* hexagonal WC, Cd$_{W}$, 1 in 18: r2SCAN density of states N(E) averaged over approximately E$_{F}$ ± 0.4 eV 0.198 states/eV per atom
* hexagonal ordered BaZnSi$_{0.5}$Sn$_{0.5}$ in P$\bar{6}$m2, Eu$_{Ba}$, 1 in 8: HISS density of states N(E) averaged over approximately E$_{F}$ ± 0.4 eV 0.220 states/eV per atom, spin polarisation near the Fermi level 6.96 %, net spin magnetization integrated over the cell 7.045 μB, maximum local spin moment 7.008 μB
* monoclinic ordered MoS$_{1.75}$Te$_{0.25}$ in Cm, V$_{Mo}^{×}$ (site 4 of 4), 24-atom cell, from the pure elements: LDA (remark: doubtful: it includes the strain energy of another functional's geometry) formation energy E$_{f}$ 5.1 eV
* hexagonal In in P6$_{3}$/m, (0001) slab, 9.8 Å film: PBEsol specific surface energy 0.4 J/m2; vs experimental value: In (I4/mmm): mean surface energy 0.63 J/m² (generally measured just below melting point)
* ZnIn6SiN8 in P-42m, Sb substituting for Si, 1 in 4: PBEsol (remark: doubtful) energy of substitution 4.0 eV
* rhombohedral BaSrZnAl in R3m, La$_{Sr}$, 1 in 7: r2SCAN density of states N(E) averaged over approximately E$_{F}$ ± 0.4 eV 0.908 states/eV per atom
* UNi4Al in F-43m: LDA density of states N(E) averaged over approximately E$_{F}$ ± 0.4 eV 1.589 states/eV per atom
* MnCu6Ga in Amm2, Co substituting for Cu (site 2 of 4), 1 in 24: r2SCAN density of states N(E) averaged over approximately E$_{F}$ ± 0.4 eV 0.361 states/eV per atom, spin polarisation near the Fermi level -9.33 %, net spin magnetization integrated over the cell 0.984 μB, maximum local spin moment 4.061 μB
* orthorhombic TiTaMo$_{4}$ in Cmmm, (010) slab, 19.1 Å film: rev-vdW-DF2 (remark: doubtful: it includes the strain energy of another functional's geometry) specific surface energy 4.1 J/m2
* ScAu5 in C2/m, (010) surface, 8.1 Å film: r2SCAN (remark: doubtful: it includes the strain energy of another functional's geometry) specific surface energy 1.2 J/m2
* monoclinic AsP$_{5}$ in Cm, two-dimensional (2D) nanosheet, 2 layers: r2SCAN+D3(BJ) (remark: doubtful) electron affinity χ 4.3 eV
* trigonal Sr$_{2}$NH in P$\bar{3}$m1: HSE06 bulk elastic modulus 40 GPa
* trigonal Hf$_{3}$ZrTaS$_{10}$ in P3m1, V$_{S}^{×}$ (site 5 of 10), 45-atom cell, from the pure elements: LDA (remark: doubtful: it includes the strain energy of another functional's geometry) formation energy E$_{f}$ 3.6 eV
* monoclinic Tc$_{2}$P$_{3}$ in C2/m: PBEsol density of states N(E) averaged over approximately E$_{F}$ ± 0.4 eV 0.315 states/eV per atom
* InAlPSb in P3m1, Bi substituting for Sb, 25% Bi: r2SCAN cell parameter a 4.230 Å, unit cell dimension c 7.111 Å, average bond length at the dopant site (4 nearest neighbors) 2.760 Å, ΔV$_{atom}$/V$_{atom}$ 1.022 %
* trigonal BaBePH in P3m1, (11$\bar{2}$0) slab, 6.0 Å film: HSE06 calculated minimum direct band gap 2.106 eV
* TiCrCl6, sheet: PBEsol ionisation energy 5.2 eV
* Cu3Ta2O8 in P-1: r2SCAN (remark: not the ground state) E$_{form}$ -2.0 eV atom⁻¹
* orthorhombic Y$_{3}$C in Immm: HSE06 (remark: doubtful: it includes the strain energy of another functional's geometry) E$_{form}$ -0.3 eV atom⁻¹
* rhombohedral Cs$_{2}$K$_{2}$ZnSb$_{2}$ in R$\bar{3}$m, Te$_{Sb}$, 1 in 8: r2SCAN+rVV10 energy of substitution -0.1 eV
* rhombohedral Pd$_{4}$Ga$_{3}$Ge in R3, V$_{Pd}^{×}$ (next to 5 Ga, 2 Ge and 6 Pd), 32-atom cell: r2SCAN density of states N(E) averaged over approximately E$_{F}$ ± 0.4 eV 0.226 states/eV per atom
* hexagonal BaPdAs in P$\bar{6}$m2, (11$\bar{2}$0) slab, 6.5 Å film: PBEsol density of states N(E) averaged over approximately E$_{F}$ ± 0.2 eV 1.065 states/eV per atom
* rhombohedral NiAuCu$_{2}$Zn$_{4}$ in R$\bar{3}$m, Au$_{Ni}^{×}$, 32-atom cell, from the pure elements: r2SCAN formation energy E$_{f}$ 0.0 eV
* monoclinic ordered Sr$_{0.5}$Ca$_{0.5}$O$_{2}$ in C2/m, (010) slab, 7.1 Å film: vdW-DF3-opt1 ionisation energy 3.6 eV